Computed values

- bare β-Si3N4(0001) surface, reaction SiCl3* → SiCl2* + Cl* (further dissociation; following Si2Cl6 → SiCl3* + SiCl3*; the grafted Si is bonded to one N of the surface; SiCl3 = trichlorosilyl), 1.50 nm² cell: transition-state theory on r²SCAN+rVV10 (remark: not checked against measurements; the starting surface has a lower form) base-10 logarithm of the barrier-crossing rate constant in s⁻¹ at 100 °C 4.4, base-10 logarithm of the barrier-crossing rate constant in s⁻¹ at 200 °C 6.1, base-10 logarithm of the barrier-crossing rate constant in s⁻¹ at 300 °C 7.2, base-10 logarithm of the barrier-crossing rate constant in s⁻¹ at 400 °C 8.0
- hydroxylated HfO2 (monoclinic) (-111), 2.3 terminal + 2.3 bridging OH/nm^2, reaction O-H* + O-Sn(NMe2)3* → (O)2Sn(NMe2)2* + HNMe2 (later ligand exchange; following O-H* + Sn(NMe2)4 → O-Sn(NMe2)3* + HNMe2; the grafted Sn is bonded to two O of the surface), 1.31 nm² cell: transition-state theory on ωB97M-V//r²SCAN+rVV10 (remark: r2SCAN+rVV10 missed its lab check on barriers; the products lie above the transition state) base-10 logarithm of the barrier-crossing rate constant in s⁻¹ at 100 °C -6.6, base-10 logarithm of the barrier-crossing rate constant in s⁻¹ at 200 °C -2.6, base-10 logarithm of the barrier-crossing rate constant in s⁻¹ at 300 °C 0.0, base-10 logarithm of the barrier-crossing rate constant in s⁻¹ at 400 °C 1.9
- Ge(001) surface with a 2×1 surface unit cell and H termination, reaction GeH3(g) + H* → GeH4(g) (abstraction by a radical) at a surface Ge atom, 2.56 nm² cell: RPBE//r²SCAN+rVV10 (remark: r2SCAN+rVV10 missed its lab check on barriers; no saddle was found; the barrier from the intact adsorbed state is unknown) overall energy barrier including desorption (largest rise from any state to a later one) 0.00 eV
- the gas-phase insertion VOCl3 + SiCl2 → VO(SiCl3)Cl2: PBE0-D3(BJ)//ωB97X-D3(BJ) (remark: the same calculation in ωB97M-V missed its lab check on activation energies; part of the path wasn't followed, so the barrier may be higher) activation enthalpy ΔH‡ at 298 K relative to separated reactants (singlet pathway) -8.7 kJ/mol
- beta-Ga2O3 [C2/m], Mg on Ga's site next to a vacancy of Ga, on the Ga site with 4 O neighbours at a mean 1.84 Å and the Ga site with 6 O neighbours at a mean 2.00 Å, net spin 2 μB at charge -2 and 1 μB at charge -3, in a metastable form at charge -2: r²SCAN + one-dimensional multiphonon theory with HSE06 coupling (remark: the pair isn't bound at some charges; an unsure charge correction; the host also self-traps holes; its two charges lie on unlike sites; from an extrapolated curve; other routes probably dominate; near or past the s-wave limit, so it only shows fast capture; such values missed their lab check badly, and real capture can be far faster) direct NMP hole capture cross section, 300 K, charge state -3 9.6e-14 cm²
- Ruddlesden-Popper phase Ba4Zr3O10, (001) film at +2% biaxial strain, space group Cmce, the ideal Ruddlesden-Popper cell's axes a ≤ b: PBEsol (remark: the same calculation in r2SCAN+rVV10 missed its lab check; its symmetry isn't settled; r2SCAN+rVV10 missed a lab check of how strain shifts anatase's soft mode) soft-mode frequency ωs in the a direction 54 cm^-1, soft-mode frequency (E ∥ b) 54 cm^-1, ω_soft (E ∥ c) 111 cm^-1, relative contribution of the soft mode to the lattice dielectric constant along a 0.62, proportion of the ionic dielectric response along b arising from the soft phonon 0.62, soft-mode share of the c-axis lattice permittivity 0.12
- reaction ZrBr4* + AlH3* → AlH3Br* + ZrBr3* on Al-terminated D023-ZrAl3(110): harmonic transition-state theory on RPBE//rev-vdW-DF2 (remark: the barrier may be too low, as DFT didn't follow the whole path; a much lower path may exist) 200 °C forward rate constant per site at unit coverages, log10(k/s⁻¹) -2.8, 300 °C forward rate constant per site at unit coverages, log10(k/s⁻¹) -0.1, 400 °C forward rate constant per site at unit coverages, log10(k/s⁻¹) 1.8, log10(k_rev/s⁻¹) at 300 °C, per site at unit coverages 4.3
- gas-phase oxidative addition WCp2 + Cl2 → WCp2Cl2: ωB97X-D3(BJ) r(Cl···Cl) in the product, broken bond 3.19 angstrom, MBO(Cl···Cl) in the product, broken bond 0.00, W–Cl internuclear separation for the product's new bond 2.44 angstrom, W-Cl Mayer BO (bond formed, product) 0.88, Hirshfeld atomic charge q(W) in the product 0.34 e
- reaction Al(N(CH3)2)2(iPr-amd)* → Al(N(CH3)2)2* + iPr-amd* on Al-terminated Ni2Al3(10-11), iPr-amd: N,N'-diisopropylacetamidinate: rev-vdW-DF2 (remark: this method missed its lab check) activation energy from the adsorbed reactant 1.27 eV, energy of the activated complex relative to the reactant in the gas phase -1.25 eV
- a-In–Ga–Zn–O with cation ratio In:Ga:Zn = 2:1:3, Zn atom (bonded to 4 O; 2.52 Å from the defect) at an O vacancy holding one H (charge +1; as H on metal; the missing O was bonded to 2 In and 2 Zn; nearest metals Zn at 2.0 Å, In at 2.1 Å, In at 2.4 Å, Zn at 2.5 Å and Zn at 3.5 Å): r2SCAN (remark: such values missed their lab check; a learned potential made the glass) C_Q(⁶⁷Zn) 27.5 MHz, EFG tensor asymmetry 0.30
- HfZrO4 [#7], zirconium–oxygen divacancy (V_{Zr}–V_{O}), on the O site with 2 Hf + 1 Zr neighbours at a mean 2.11 Å, net spin 0 μB at charge +2 and 1 μB at charge +1, in a metastable form at charge +2: HSE06 + one-dimensional multiphonon theory (remark: a lower electronic state was found; one charge would lose its carrier to a band; one vibration describes it poorly; the host also self-traps holes; such values missed their lab check badly, and real capture can be far faster) direct NMP hole capture cross section, 300 K, charge state +1 2.9e-24 cm², direct NMP hole capture cross section, 450 K, charge state +1 1.6e-21 cm², hole trapping coefficient at 300 K via direct multiphonon emission, trap charge state +1 prior to capture 2.2e-17 cm³/s
- reaction Ru(C6H6)(chd)* → Ru(chd)* + C6H6* on Ru(10-15) precovered with 11.8 H per nm², 1.69 nm² cell, chd: 1,3-cyclohexadiene: harmonic transition-state theory on rev-vdW-DF2 (remark: this method missed its lab check on clean surfaces' barriers; an adsorbate's ring lies on the surface, and has nearly left its metal; may be too fast, as any rise to the separated fragments isn't counted) log10 k_fwd (s⁻¹) at 200 °C 9.2, log10 k_fwd (s⁻¹) at 300 °C 10.0, log10 k_fwd (s⁻¹) at 400 °C 10.5
- wurtzite GaN, Ga-site Nb (Nb_{Ga}), charge 0, spin 1, about C3v symmetry, nucleus: N with 3 Ga at 1.93 to 1.94 Å and 1 Nb at 2.07 Å, 2.07 Å from the atom with the most spin, mean of 3 alike: HSE06 a_iso(¹⁴N) -2.57 MHz, dipolar hyperfine coupling T of ¹⁴N (A∥ = A_iso + 2T) 0.66 MHz, CQ(¹⁴N) -1.51 MHz, asymmetry parameter of the electric-field-gradient (EFG) tensor 0.19, Voronoi spin population of the atom 0.062 electrons, s contribution to the site's PAW-sphere spin magnetisation -0.002 electrons
- alpha-Al2O3 [#167], Si–Hf defect pair (Si_{Al}–Hf_{Al}), charge -1, spin 1/2, about C3 symmetry, nucleus: Hf with 6 O at 1.99 to 2.22 Å, part of the defect, 2.66 Å from the atom with the most spin: PBEsol on HSE06 geometries (remark: this charge is never the stable one; the isotropic part lacks core polarization) A_iso(¹⁷⁷Hf) 27.7 MHz, ¹⁷⁷Hf anisotropic hyperfine parameter b (A∥ = a + 2b) 2.31 MHz
- H2O(ads) → OH(ads) + H(ads) on Ir(111) at a PF3 precoverage of 2.9 nm⁻², 1.03 nm² cell: rev-vdW-DF2 O-H bond length in the transition state (breaking bond) 1.46 angstrom, magnitude of the TS imaginary frequency with the slab atoms held fixed 944 cm^-1, net charge on the adsorbate at the saddle point (Bader partitioning) -0.19 e, ZPE difference between transition state and initial state -0.18 eV
- an extra S atom in amorphous Ta36Si14N50, mean over cells: r2SCAN (remark: not checked against measurements; a cell of the glass isn't fully settled; the settled glass's own saddles weren't calculated, which makes the barrier unsure; leaves out a cell with no converged saddle; a learned potential made the glass) zero-point correction to the activation energy of permeation (from triplet S2 gas) 0.03 eV
- InGaZnO4 quenched into the amorphous state at 270 K ps⁻¹, O atom (bonded to 2 In and 1 Ga; to 2 In, 1 Ga and 1 Zn without the defect; 3.22 Å from the defect) at an O vacancy with one H 4.6 Å away (charge +1; as H on metal; the missing O was bonded to 1 In and 3 Zn; the metals nearest to the vacant site are Zn at 1.9 Å, Zn at 2.3 Å, In at 2.6 Å, Zn at 2.9 Å and Ga at 3.2 Å): r2SCAN (remark: not checked against measurements; a learned potential made the glass; includes a lasting rearrangement of the glass; without the cell's charged background, about 0.2 eV higher per unit of positive charge; with the core hole its sign may differ) O 1s binding energy shift without final-state effects, relative to the O average in the defect-free film -0.47 eV, initial-state O 1s core-level binding energy shift relative to the same atom in the defect-free structure -0.40 eV
- amorphous In-Ga-Zn oxide (In:Ga:Zn = 1:2:1), Ga atom (bonded to 4 O; 3.71 Å from the defect) at an O vacancy holding one H (charge -1; as H on metal; the missing O was bonded to 1 In, 1 Ga and 1 Zn; nearest metals Ga at 1.8 Å, Zn at 2.1 Å, In at 2.6 Å, Zn at 3.0 Å and Ga at 3.2 Å): LAK on r²SCAN geometries (remark: such values missed their lab check; a learned potential made the glass; it may ionize in a larger cell; metals trap two of the electrons, and in HSE06 such forms are almost never as stable as charge +1; the sign means little, as η is near 1) gallium-71 quadrupolar coupling C_Q -17.2 MHz
- gaseous Fe(dmbd)(CO)3, name: tricarbonyl(2,3-dimethylbutadiene)iron: ωB97M-V without VV10//ωB97X-D3(BJ) (remark: not checked against measurements) static electronic polarizability (αxx + αyy + αzz)/3 20.9 Å3
- Cd-doped Ge (Fd-3m, 3.12 at.% substitutional Cd, 1.4×10²¹ cm⁻³), periodic array of neutral dopants, at the undoped r2SCAN lattice, no spin-orbit coupling, conduction band edge taken at L: r2SCAN (remark: the same calculation in HSE06 missed its lab check; the band edge that is followed isn't the host's outermost in this method) theoretical bandgap shift of the undoped host with the same number of holes and a uniform compensating background 0.030 eV
- Cl substituting for Al at the Σ5 (310)[001] symmetric tilt grain boundary in θ-CuAl2, 1.1 solute atoms per nm²: r2SCAN (remark: may include another fault beside the boundary) shortest Cl–Al interatomic distance 2.43 angstrom, Bader charge qB of the Cl impurity -1.07 e, expansion normal to the boundary relative to the clean boundary 0.01 angstrom
- cubic Y2O3, vacancy–N defect pair (V_{Y}–N_{O}), charge -3, spin 1/2, on the Y site with 6 O at a mean 2.28 Å, about C1 symmetry, nucleus: Y with 1 N at 2.22 Å and 5 O at 2.27 to 2.36 Å, 2.22 Å from the atom with the most spin: r²SCAN on HSE06 geometries Voronoi spin population of the atom 0.005 electrons
- BAs (F-43m) with C on 6.25% of the As sites (2.3×10²¹ cm⁻³), periodic array of neutral dopants, at the undoped r2SCAN lattice, no spin-orbit coupling: TASK on r²SCAN geometries (remark: not checked against measurements) ΔEV on doping (host-core aligned) 0.104 eV, spectral weight retained by the valence band edge 95 %, proportion of the VBM wavefunction residing on C 3.7 %, ΔEC on doping (host-core aligned) 0.116 eV, Bloch spectral weight of the CB edge 98 %, percentage contribution of carbon to the conduction band minimum (CBM) 0.6 %
- one Ga atom on suspended single-layer 1H-MoSe2 with one O substituting for Se on the upper side, where it lands from above: r²SCAN+rVV10 net Bader charge of Ga 0.73 e, minimum Ga–O distance 2.00 angstrom